First-principles data

| Formula | Method | Remark | Electron barrier [eV] | Hole barrier [eV] |
|---|---|---|---|---|
| Ir (110)/single-layer WS2 contact | r²SCAN+rVV10 with HSE06 band edges | this method failed a lab check: a barrier's change between two contacts, against spectra | 0.984 | 1.08 |